Calculated properties

compound & system & theory & remark & relative energy of substitutional F, referenced to the most stable F state there [eV] & energy of the F–vacancy complex on Rh sites above the most stable F configuration there [eV] \\
\hline
F diffusion along the coincidence interface of Rh(111) with Al-terminated α-Al2O3(0001) & matched at 3:1 surface cells, rotated by 30°, Al2O3 strained by -2.2% and -2.2% & r2SCAN meta-GGA & this method missed its lab check; an idealized interface; the cell's two interfaces act on each other across the thin layer & 0.87 & 0.00 \\